DFT results

low-density a-InGaZnO4 model with ρ = 5.53 g·cm⁻³, In atom (bonded to 5 O at 2.06 to 2.23 Å), quenched structure 2, no defects
functional: LAK on r²SCAN geometries
remark: such values missed their lab check, which had only other elements; a learned potential made the glass
C_Q(¹¹⁵In): 293 MHz